First-principles data

W₂RuPt (Pmm2, orthorhombic) / DFT-PBEsol / formation energy -0.12 eV per atom
CaMg (Pm-3m) / PET-OMat-S (machine-learned potential) / formation energy -0.07 eV per atom
ordered Hf₀.₅Zr₀.₅N (P4/mmm, tetragonal) / DFT-PBE / formation energy -1.76 eV per atom
Na₂CuP (Cmcm, orthorhombic) / PET-OMat-S (machine-learned potential) / formation energy -0.39 eV per atom
Sn₂SiGeO₈ (Cmmm, orthorhombic) / DFT-PBEsol / formation energy -1.91 eV per atom
Zr3N (P6322) / AM05 (remark: doubtful: it includes the strain energy of another functional's geometry) / formation energy -0.99 eV per atom
YPtSb (F-43m) / SevenNet-0 (machine-learned potential) / formation energy -1.22 eV per atom
InBSb₂ (R3m, rhombohedral) / DFT (LDA) / formation energy 0.44 eV per atom
Fe₄Co (I4/mmm, tetragonal) / DFT (LDA) (remark: doubtful: it includes the strain energy of another functional's geometry) / formation energy -0.02 eV per atom
SnS2, sheet / DFT-PBEsol / formation energy -0.44 eV per atom
HfTi₂TaN₄ (P3m1, trigonal) / DFT-PBE / formation energy -1.46 eV per atom
VTaO4 (Cmc21) / DFT (r2SCAN) / formation energy -2.76 eV per atom
GeSb₂Se₄ (I4̄m2, tetragonal) / rev-vdW-DF2 / formation energy -0.17 eV per atom
SnSi₁₁ (P3m1, trigonal) / rVV10 (remark: doubtful: it includes the strain energy of another functional's geometry) / formation energy 0.08 eV per atom
LiMgPdAu (F4̄3m, cubic) / optB86b-vdW / formation energy -0.51 eV per atom
SnGe₂ (Pnnm, orthorhombic) / DFT-PBE / formation energy 0.28 eV per atom
Mg₃P₂ (Pn3̄m, cubic) / DFT (r2SCAN) / formation energy -0.63 eV per atom [measured: Mg3P2 (Ia-3): formation enthalpy = -464.42 kJ/mol (298 K)]
Ga₂AlP₂As (P3m1, trigonal) / optB88-vdW / formation energy -0.49 eV per atom
In₄BAs₂Sb₃ (Cm, monoclinic) / PET-OMat-S+D3(BJ) (machine-learned potential) / formation energy 0.07 eV per atom
AsScSeTe₂ (R3m, rhombohedral) / PET-OMAD-S+D3(BJ) (machine-learned potential) / formation energy -0.73 eV per atom
InC₆ (P6/mmm, hexagonal) / DFT-PBE / formation energy 0.04 eV per atom
Ni₃AlBi (P6̄m2, hexagonal) / DFT-PBE / formation energy 0.00 eV per atom
PbZnSeTe (P3m1) / DFT-PBE / formation energy -0.41 eV per atom
InGa₂Al₃Sb₆ (Cm, monoclinic) / PET-MAD-S 1.6 (machine-learned potential) / formation energy -0.24 eV per atom
Hf₂ZrSiO₈ (P2, monoclinic) / DFT (r2SCAN) (remark: doubtful: it includes the strain energy of another functional's geometry) / formation energy -3.50 eV per atom
TaMoCN (P3m1) / PET-OMAD-S (machine-learned potential) / formation energy -0.55 eV per atom
KPtS₆I (P312, trigonal) / MACE-MPA-0 (machine-learned potential) / formation energy 0.03 eV per atom
Nb₂BAs (P6₃/mmc, hexagonal) / DFT (LDA) (remark: doubtful: it includes the strain energy of another functional's geometry) / formation energy -0.74 eV per atom
In₈Te₂Se₃S₃ (P3m1, trigonal) / PBE+D4 (remark: doubtful: it includes the strain energy of another functional's geometry) / formation energy -0.44 eV per atom
HfSi₃C₄ (P3m1, trigonal) / PET-MAD-S 1.6 (machine-learned potential) / formation energy -0.23 eV per atom
CuZr (Pm3̄m, cubic) / DFT-PBEsol / formation energy -0.11 eV per atom
ZrSi2N4 (I-42d) / DFT-PBE / formation energy -1.05 eV per atom